r2SCAN with spin–orbit coupling run on enargite (Cu3AsS4) (remark: The undoped crystal's own electrons and holes change the coefficient by 10 μV/K or more up to 10¹⁸ per cm³ at 300 K, up to 10²⁰ at 600 K and up to 10²⁰ at 900 K, and the second set's often at heavier doping and lower temperature too. Those values, of which some even have their sign reversed, hang on the gap, and on giving electrons and holes the same relaxation time. r2SCAN usually makes a gap too narrow. HSE06 gives these bands a gap of 0.94 eV) finished: undoped a-axis Seebeck coefficient at 300 K = -207 uV/K, undoped a-axis Seebeck coefficient at 600 K = -156 uV/K, undoped a-axis Seebeck coefficient at 900 K = -118 uV/K, intrinsic Seebeck coefficient along the b axis at 300 K = -243 uV/K, intrinsic Seebeck coefficient along the b axis at 600 K = -50 uV/K, intrinsic Seebeck coefficient along the b axis at 900 K = 49 uV/K
r2SCAN with spin–orbit coupling run on GeSb2Se4 (R3m) (remark: The undoped crystal's own electrons and holes change the coefficient by 10 μV/K or more up to 10¹⁹ per cm³ at 300 K, up to 10²⁰ at 600 K and up to 10²⁰ at 900 K, and the second set's often at heavier doping and lower temperature too. Those values, of which some even have their sign reversed, hang on the gap, and on giving electrons and holes the same relaxation time. r2SCAN usually makes a gap too narrow. HSE06 gives these bands a gap of 0.08 eV) finished: intrinsic thermopower at 300 K = 35 uV/K, intrinsic thermopower at 600 K = 30 uV/K, intrinsic thermopower at 900 K = -4 uV/K
r2SCAN with spin–orbit coupling run on CdZnTeSe (R3m) finished: intrinsic thermopower at 600 K = -512 uV/K, intrinsic thermopower at 900 K = -360 uV/K
r2SCAN with spin–orbit coupling run on NaIn (Fd-3m) (remark: The undoped crystal's own electrons and holes change the coefficient by 10 μV/K or more up to 10²¹ per cm³ at 300 K, up to 10²¹ at 600 K and up to 10²¹ at 900 K, and the second set's often at heavier doping and lower temperature too. Those values, of which some even have their sign reversed, hang on the overlap, and on giving electrons and holes the same relaxation time. r2SCAN can close a real gap. HSE06 gives these bands no gap) finished: intrinsic thermopower at 300 K = -13 uV/K, intrinsic thermopower at 600 K = -24 uV/K, intrinsic thermopower at 900 K = -33 uV/K
r2SCAN with spin–orbit coupling run on CdInSbS (R3m) (remark: The undoped crystal's own electrons and holes change the coefficient by 10 μV/K or more up to 10¹⁹ per cm³ at 300 K, up to 10¹⁹ at 600 K and up to 10²⁰ at 900 K, and the second set's often at heavier doping and lower temperature too. Those values hang on the gap, and on giving electrons and holes the same relaxation time. r2SCAN usually makes a gap too narrow. HSE06 gives these bands a gap of 0.04 eV) finished: undoped a-axis Seebeck coefficient at 300 K = 79 uV/K, undoped a-axis Seebeck coefficient at 600 K = 65 uV/K, undoped a-axis Seebeck coefficient at 900 K = 51 uV/K, Seebeck coefficient S_c of the undoped material at 300 K = -95 uV/K, Seebeck coefficient S_c of the undoped material at 600 K = -143 uV/K, Seebeck coefficient S_c of the undoped material at 900 K = -158 uV/K
r2SCAN with spin–orbit coupling run on In2GeSe4 (C2/m) (remark: The undoped crystal's own electrons and holes change the coefficient by 10 μV/K or more up to 10¹⁹ per cm³ at 600 K and up to 10²⁰ at 900 K, and the second set's often at heavier doping and lower temperature too. Those values, of which some even have their sign reversed, hang on the gap, and on giving electrons and holes the same relaxation time. r2SCAN usually makes a gap too narrow. HSE06 gives these bands a gap of 0.56 eV) finished: Seebeck coefficient S of the undoped material in its most conductive direction at 300 K = -144 uV/K, Seebeck coefficient S of the undoped material in its most conductive direction at 600 K = -43 uV/K, Seebeck coefficient S of the undoped material in its most conductive direction at 900 K = -16 uV/K, S (undoped, second-best conducting axis, 300 K) = 100 uV/K, S (undoped, second-best conducting axis, 600 K) = 43 uV/K, S (undoped, second-best conducting axis, 900 K) = 28 uV/K
HSE06 with spin–orbit coupling run on HfSeS (P3m1) finished: undoped a-axis Seebeck coefficient at 900 K = -29 uV/K, Seebeck coefficient S_c of the undoped material at 900 K = 448 uV/K
r2SCAN with spin–orbit coupling run on Ba2Bi2S5 (C2/m) (remark: The undoped crystal's own electrons and holes change the coefficient by 10 μV/K or more up to 10¹⁸ per cm³ at 900 K, and the second set's often at heavier doping and lower temperature too. Those values hang on the gap, and on giving electrons and holes the same relaxation time. r2SCAN usually makes a gap too narrow. HSE06 gives these bands a gap of 1.28 eV) finished: Seebeck coefficient S of the undoped material in its most conductive direction at 600 K = 383 uV/K, Seebeck coefficient S of the undoped material in its most conductive direction at 900 K = 345 uV/K, S (undoped, second-best conducting axis, 600 K) = 32 uV/K, S (undoped, second-best conducting axis, 900 K) = 43 uV/K, undoped Seebeck coefficient along the third-best conducting direction at 600 K = -806 uV/K, undoped Seebeck coefficient along the third-best conducting direction at 900 K = -563 uV/K
r2SCAN with spin–orbit coupling run on SrHg2Sn2 (C2/m) (remark: The undoped crystal's own electrons and holes change the coefficient by 10 μV/K or more up to 10²¹ per cm³ at 300 K, up to 10²¹ at 600 K and up to 10²¹ at 900 K, and the second set's often at heavier doping and lower temperature too. Those values, of which some even have their sign reversed, hang on the overlap, and on giving electrons and holes the same relaxation time. r2SCAN can close a real gap) finished: intrinsic thermopower at 300 K = -3 uV/K, intrinsic thermopower at 600 K = -8 uV/K, intrinsic thermopower at 900 K = -11 uV/K
HSE06 with spin–orbit coupling run on L12 ZrPt3 (Pm-3m) finished: intrinsic thermopower at 300 K = -7 uV/K, intrinsic thermopower at 600 K = -6 uV/K, intrinsic thermopower at 900 K = -11 uV/K
HSE06 with spin–orbit coupling run on ordered Cd0.8Zn0.2Te (R3m) finished: intrinsic thermopower at 900 K = -490 uV/K
r2SCAN with spin–orbit coupling run on CdAlSbS (R3m) (remark: The undoped crystal's own electrons and holes change the coefficient by 10 μV/K or more up to 10¹⁸ per cm³ at 600 K and up to 10¹⁹ at 900 K, and the second set's often at heavier doping and lower temperature too. Those values hang on the gap, and on giving electrons and holes the same relaxation time. r2SCAN usually makes a gap too narrow. HSE06 gives these bands a gap of 0.83 eV) finished: intrinsic thermopower at 300 K = -162 uV/K, intrinsic thermopower at 600 K = -118 uV/K, intrinsic thermopower at 900 K = -102 uV/K
r2SCAN with spin–orbit coupling run on Ba2YGaTe5 (Cmc2_1) (remark: The undoped crystal's own electrons and holes change the coefficient by 10 μV/K or more up to 10¹⁸ per cm³ at 600 K and up to 10¹⁹ at 900 K, and the second set's often at heavier doping and lower temperature too. Those values, of which some even have their sign reversed, hang on the gap, and on giving electrons and holes the same relaxation time. r2SCAN usually makes a gap too narrow. HSE06 gives these bands a gap of 0.82 eV) finished: intrinsic thermopower at 300 K = -331 uV/K, intrinsic thermopower at 600 K = -215 uV/K, intrinsic thermopower at 900 K = -171 uV/K
r2SCAN with spin–orbit coupling run on ThCuPO (P4/nmm) (remark: The undoped crystal's own electrons and holes change the coefficient by 10 μV/K or more up to 10²⁰ per cm³ at 300 K, up to 10²⁰ at 600 K and up to 10²⁰ at 900 K, and the second set's often at heavier doping and lower temperature too. Those values hang on the overlap, and on giving electrons and holes the same relaxation time. r2SCAN can close a real gap) finished: undoped a-axis Seebeck coefficient at 300 K = -7 uV/K, undoped a-axis Seebeck coefficient at 600 K = -8 uV/K, undoped a-axis Seebeck coefficient at 900 K = -3 uV/K, Seebeck coefficient S_c of the undoped material at 300 K = 73 uV/K, Seebeck coefficient S_c of the undoped material at 600 K = 84 uV/K, Seebeck coefficient S_c of the undoped material at 900 K = 81 uV/K
r2SCAN with spin–orbit coupling run on MgSnSb2 (I-42d) (remark: The undoped crystal's own electrons and holes change the coefficient by 10 μV/K or more up to 10¹⁹ per cm³ at 900 K, and the second set's often at heavier doping and lower temperature too. Those values hang on the gap, and on giving electrons and holes the same relaxation time. r2SCAN usually makes a gap too narrow. HSE06 gives these bands a gap of 0.85 eV) finished: intrinsic thermopower at 600 K = -229 uV/K, intrinsic thermopower at 900 K = -120 uV/K
HSE06 with spin–orbit coupling run on ZnSb2 (P2_1/c) finished: intrinsic thermopower at 600 K = 55 uV/K, intrinsic thermopower at 900 K = 47 uV/K